Computed values

When orthorhombic AlPtYGe (Cmcm) (-1.5% equibiaxial strain in (001)) is calculated with r²SCAN, the longest distance from Ge to its first shell of neighbours is 2.479 Å.

When rhombohedral Lu4SrBa2O9 (R32) (at 20 GPa) is calculated with r²SCAN, the lattice constant a is 5.737 Å, the lattice constant c is 23.70 Å, the density is 8.895 g/cm³, the mean distance to the nearest neighbour is 2.169 Å, the shortest distance from Ba to its first shell of neighbours is 2.605 Å and the longest distance from Ba to its first shell of neighbours is 2.722 Å.

When Pt3In (I4/mmm) (+0.8% uniaxial strain along [110]) is calculated with SevenNet-0 (machine-learned potential) (remark: doubtful: it relaxed to a cell whose proportions differ from the given one's by over 8%), the energy relative to the unstrained cell is 0.473 meV/atom and the uniaxial stress, positive in tension is 1.100 GPa.

We ran PBEsol on monoclinic Ti3HfSe8 (C2/m) and found that its formation energy is -1.05 eV per atom.

We ran LDA on tetragonal Co3Ca2As4 (P4mm) and found that its volume is 16.2 Å³ per atom.

When triclinic GaInLiNaS4 (P1) is calculated with MACE-MPA-0 (machine-learned potential), the formation energy is -0.87 eV per atom.

When trigonal Ba2I3Br (P-3m1) is calculated with HSE06, the calculated smallest direct gap is 3.614 eV and the hole mass (harmonic mean over directions) is 0.774 m_e.

When monoclinic Ni2Pd2CoMn (P2/m) is calculated with r²SCAN, the magnetic moment is 1.30 μB per atom.

We ran r²SCAN on In2SnS (Pmn21) (on the lattice of In2SnSe) and found that its calculated band gap is 0.00 eV.

When orthorhombic B4N3P (Amm2) is calculated with r²SCAN, the volume is 7.3 Å³ per atom.

When orthorhombic Sn4AuPd5 (Immm) is calculated with r²SCAN, the lattice constant a is 3.629 Å, the lattice constant b is 8.483 Å, the lattice constant c is 12.54 Å, the density is 10.36 g/cm³ and the mean distance to the nearest neighbour is 2.727 Å.

When trigonal CoFe2 (P-3m1) (-2.4% equibiaxial strain in (0001)) is calculated with PBEsol+SOC, the calculated band gap is 0.00 eV.

When HfZrO4 (P-4m2) (+1.2% biaxial strain in the (001) plane) is calculated with PBEsol (remark: without LO-TO splitting), the highest zone-center phonon is 644 cm⁻¹.

We ran PBEsol on orthorhombic Ga3InTi2Dy (Fmm2) and found that its volume is 18.2 Å³ per atom.

When rhombohedral Sn3Au2Pd3 (R-3m) is calculated with PET-OMAD-S (machine-learned potential), the lowest optical phonon at the zone centre (negative if imaginary) is -38.46 cm⁻¹.

When In2Al6As7Sb (P3m1) is calculated with PET-OMat-S (machine-learned potential) (remark: without LO-TO splitting), the highest zone-center phonon is 359 cm⁻¹.